{"formula": "wurtzite aluminum nitride", "sg": "P63mc, #186", "case": "H-vacancy pair (H_i–Va_N), charge +1, spin 1/2, about C1 symmetry, nucleus: Al with 1 H at 1.79 Å and 3 N at 1.84 to 1.85 Å, 3.43 Å from the atom with the most spin", "xc": "DD-PBE0 on HSE06 geometries", "remark": "this charge is never the stable one", "e²qQ/h of ²⁷Al [MHz]": 19.5, "spin density integrated over the atom's Voronoi cell [electrons]": 0.017}
{"formula": "wz-AlN with a cation-site La concentration of 8.33%", "case": "(0001) film at -3% biaxial strain, one quasi-random Al44La4N48 cell, lowest unconstrained path found for polarization reversal in 48 formula units", "xc": "HSE06 on r2SCAN+rVV10 geometries", "calculated band gap Eg (at the transition state) [eV]": 3.76}
{"formula": "PFO* dissociation to PF* + O* at the (111) surface of iridium", "xc": "harmonic transition-state theory on rev-vdW-DF2", "remark": "this method missed its lab check on barriers", "log10(kf/s⁻¹) at 200 °C": -3.5, "log10(kf/s⁻¹) at 300 °C": -0.6, "log10(kf/s⁻¹) at 400 °C": 1.5, "lg(k_rev/s⁻¹) at 300 °C, site-normalised, unit coverages": 2.1}
{"formula": "gas-phase reaction Hf(NMe2)4 → HfH(NMe2)3 + MeN=CH2", "xc": "transition-state theory on PBE0-D3(BJ)", "remark": "not checked against measurements; the saddle lies below the separated products", "log10 k_uni (s⁻¹) in the high-pressure limit at 200 °C": -7.8, "log10 k_uni (s⁻¹) in the high-pressure limit at 300 °C": -4.2, "log10 k_uni (s⁻¹) in the high-pressure limit at 400 °C": -1.6}
{"formula": "aqueous-phase deprotonation step [Co(C3H2O4)(H2O)4] → [Co(C3H2O4)(OH)(H2O)3]⁻ + H⁺", "case": "ligand, in any protonation state: malonate", "xc": "ωB97M-V/SMD//B3LYP-D4 with no outer waters and a literature proton hydration energy", "remark": "this method missed its lab check; the method's mean absolute error on like measurements is 4.1 log units", "pK_a at 25 °C": 11.7, "standard reaction Gibbs energy at 25 °C [kJ mol⁻¹]": 66.5}
{"formula": "amorphous mixed oxide of indium, gallium and zinc in the atomic proportions 2:1:1", "case": "Ga atom (bonded to 5 O; 3.32 Å from the defect) at interstitial H (charge -1; as H on metal; nearest metals Zn at 1.7 Å, Zn at 1.8 Å, In at 2.1 Å, In at 3.1 Å and In at 3.3 Å)", "xc": "LAK on r2SCAN geometries", "remark": "such values missed their lab check; a learned potential made the glass; usually not the lowest form at this charge", "⁷¹Ga NMR quadrupolar coupling parameter C_Q [MHz]": 11.0}
{"formula": "reaction (Cp)* → cyclo[CCHCHCHCH]* + H* on N-terminated ε-TaN(10-11)", "xc": "optB88-vdW//rev-vdW-DF2", "remark": "not checked against measurements", "surface reaction energy ΔE, each adsorbate in its own cell [eV]": -0.82}
{"formula": "amorphous GaZnO_x (Ga/Zn = 5/1)", "case": "Ga atom (neighbours O at 1.86, 1.87, 1.88 and 1.89 Å; nearest metal Ga at 3.00 Å; 2.06 Å from the defect) at an O vacancy (charge +1; the missing O was bonded to 3 Ga; nearest metals Ga at 1.7 Å, Ga at 1.9 Å, Ga at 2.1 Å, Ga at 2.8 Å and Zn at 3.1 Å)", "xc": "HSE06 on r2SCAN geometries", "remark": "a learned potential made the glass; this form is never the stable one in HSE06", "s contribution to the local spin moment in the PAW sphere [electrons]": 0.003, "p contribution to the atom's net spin in its projector augmented-wave (PAW) sphere [electrons]": 0.002, "d-orbital spin population in the atom's PAW sphere [electrons]": 0.003}